RPBE run on cubic elemental iron (Im-3m, no. 229), manganese replacing iron at the pure edge (1/2)⟨111⟩ dislocation, dislocation with b = 1/2⟨111⟩ lying along ⟨112⟩ in the (110) slip plane, defect–image distance 7.0 Å along the line (remark: functionals differ widely in iron) finished: m_Hirshfeld(Mn) in the bulk = 2.46 μ_B
r²SCAN+rVV10 run on one Mn atom on a free-standing pristine TiS2 monolayer with the octahedral 1T structure, at its adsorption site (remark: the spin state depends on the k-mesh) finished: Hirshfeld spin moment of Mn = 4.26 μ_B, total spin moment M_tot = 3.6 μ_B
r²SCAN+rVV10 run on one Mn atom on free-standing monolayer 1T-HfS2 with one S vacancy in the upper face, at the transition state for passing through (remark: the spin state depends on the k-mesh) finished: Hirshfeld spin moment of Mn = 3.96 μ_B, total spin moment M_tot = 3 μ_B
r²SCAN+rVV10 run on one manganese atom on an unsupported 1T-phase HfSe2 monolayer with one selenium vacancy on the upper side, at the top of the penetration barrier (remark: the spin state depends on the k-mesh) finished: Hirshfeld spin moment of Mn = 4.15 μ_B, total spin moment M_tot = 3 μ_B